compound & symmetry & system & theory & remark & result \\
\hline
Ba3As2Sb & P-62m & - & DFT-r2SCAN & - & incompressibility 34 GPa \\
BaAgSF & P4/nmm & (100) surface, 4.2 Å film & DFT-HSE06 & - & calculated direct gap E$_{g}$,dir 2.277 eV \\
Hf$_{2}$Zr$_{2}$TaS$_{10}$ & P-3m1 & V$_{\mathrm{S}}^{×}$ (site 2 of 5), 45-atom cell & HSE06+D3(BJ) & - & electronic density of states near the Fermi level (within about 0.4 eV) 0.150 states/eV per atom \\
MgTiNi & P4/nmm & - & DFT-PBEsol & - & incompressibility 80 GPa \\
Cs$_{2}$TiP$_{2}$ & Ibam & H$_{\mathrm{i}}^{×}$, 30-atom cell & DD-RSH-CAM & - & calculated largest gap near E$_{F}$ 1.314 eV; calculated electronic gap between occupied and empty levels 1.314 eV; net spin magnetization integrated over the cell 1 μB; maximum local spin moment 0.599 μB \\
Au4Ag3In2 & C2/m & - & DFT-HSE06 & - & calculated band gap 0.00 eV \\
MgIn$_{8}$ & I4/mmm & (001) facet, 7.3 Å film & DFT-r2SCAN & - & E$_{surf}$ 0.32 J/m^2 \\
Nb$_{2}$Pd$_{9}$Bi & P4/mmm & V$_{\mathrm{Pd}}^{×}$ (site 1 of 4), 24-atom cell, from the pure elements & DFT-r2SCAN & - & defect formation energy 0.58 eV \\
ScAl3N4 & P-43m & - & DFT-r2SCAN & - & Hill shear modulus 88.85 GPa; Young's modulus E in the Hill approximation 230.6 GPa; mixing enthalpy with respect to F-43m AlN and F-43m ScN 88.82 meV/atom; VRH Poisson's ratio 0.298; longitudinal wave speed c$_{L}$ in a polycrystal 9.645 km/s; shear sound speed (polycrystalline) 5.175 km/s \\
β-MoSi$_{2}$ & P6$_{2}$22 & Mn$_{\mathrm{Mo}}$, 1 in 9 & SCAN+rVV10 & - & net spin magnetization integrated over the cell 1 μB; maximum local spin moment 1.908 μB \\
MnFe2Si & Fm-3m & Bi substituting for Si, 1 in 8 & PBEsol+DMFT & - & highest long-lived on-site d-electron moment in the paramagnetic (PM) phase 2.860 μB; instantaneous d-shell moment (maximum over sites) 3.161 μB \\
Ca2HgI4 & R-3m & sheet, 2 layers & HISS+SOC & - & conduction band minimum below the vacuum level 2.43 eV \\
SrGa$_{5}$ & P6/mmm & (11-20) facet, 4.6 Å film & DFT-r2SCAN & - & calculated band gap 0.00 eV \\
La2Cd3Ga2 & C2/m & - & DFT-r2SCAN & - & mean atomic volume 24.7 Å³/atom \\
Sc$_{3}$Se$_{2}$S & Immm & (100) facet, 3.7 Å film & N12 & - & electronic density of states near the Fermi level (within about 0.2 eV) 0.718 states/eV per atom \\
Pd$_{7}$SnP$_{2}$ & Fmmm & (110) facet, 7.9 Å film & DFT-r2SCAN & - & work function Φ 4.66 eV \\
ZrAuCu & P-6m2 & - & DFT-r2SCAN & - & cell length a 4.472 angstrom; unit cell dimension c 2.934 angstrom \\
Pd$_{20}$ZnCd$_{3}$ & I4/mmm & - & MACE-MPA-0 (machine-learned potential) & - & Hill shear modulus 44.76 GPa; Young's modulus E in the Hill approximation 121.2 GPa; highest Γ-point phonon frequency of the simulation cell 200.8 1/cm; mixing enthalpy with respect to P4/mmm Pd$_{5}$Zn and P4/mmm Pd$_{5}$Cd 9.832 meV/atom; VRH Poisson's ratio 0.354; longitudinal wave speed c$_{L}$ in a polycrystal 4.236 km/s \\
Co$_{5}$GaB$_{2}$ & Immm & - & DFT-PBEsol & - & net spin moment 0.35 μB per atom \\
FeRh$_{2}$S$_{4}$ & I4$_{1}$/amd & In$_{\mathrm{Fe}}$, 1 in 4 & DFT (LDA) & doubtful & electronic density of states near the Fermi level (within about 0.4 eV) 0.557 states/eV per atom; spin polarization ratio near the Fermi energy -16.01 %; net spin magnetization integrated over the cell 3.567 μB; maximum local spin moment 2.086 μB \\
TiIrO$_{4}$ & I4$_{1}$md & - & DFT-r2SCAN & - & E$_{f}$ -2.06 eV per atom \\
HgTeSe$_{2}$ & - & S$_{\mathrm{Se}}$ in a sheet, 1 in 24 & DFT-r2SCAN & - & conduction band minimum below the vacuum level 3.82 eV \\
Au$_{2}$Ag & I4$_{1}$/amd & - & optB88-vdW & - & electronic density of states near the Fermi level (within about 0.4 eV) 0.310 states/eV per atom \\
CaPbHf2O6 & Imm2 & neutral Ca-on-Pb antisite, 40-atom cell, from the pure elements & DFT-PBEsol & - & defect formation energy -4.16 eV \\
HfTa$_{2}$MoC$_{4}$ & C2/m & (010) facet, 6.3 Å film & DFT-PBEsol & - & E$_{surf}$ 3.38 J/m^2 \\
KAuC2 & P4/mmm & - & DFT-PBEsol & - & incompressibility 40 GPa \\
Ti$_{4}$Co$_{3}$ & P6$_{3}$/m & (0001) facet, 8.4 Å film & DFT-r2SCAN & - & mean nearest-neighbor separation 2.341 angstrom; film thickness measured between the outermost atomic centers 6.708 angstrom; minimum interatomic distance 2.310 angstrom \\
Li$_{8}$N$_{2}$Te & I4$_{1}$md & Se$_{\mathrm{N}}$, 1 in 8 & optB88-vdW & doubtful: it includes the strain energy of another functional's geometry & substitution energy E$_{sub}$ 0.21 eV \\
Mg$_{2}$Cd$_{3}$Zn$_{3}$S$_{8}$ & Pm & Be$_{\mathrm{Mg}}$ (site 2 of 2), 1 in 4 & SevenNet-l3i5+D3(BJ) (machine-learned potential) & - & substitution energy E$_{sub}$ 1.11 eV \\
L12 CrPd3 & Pm-3m & W substituting for Cr, 1 in 8 & DFT-r2SCAN & doubtful: it includes the strain energy of another functional's geometry & substitution energy E$_{sub}$ 0.32 eV \\
SrHfP$_{2}$ & R3m & - & PET-MAD-S 1.6 (machine-learned potential) & - & mean atomic volume 22.9 Å³/atom \\
WMoRu$_{5}$Co & Amm2 & W$_{\mathrm{Mo}}^{×}$, 32-atom cell & r2SCAN+rVV10 & - & electronic density of states near the Fermi level (within about 0.4 eV) 0.859 states/eV per atom \\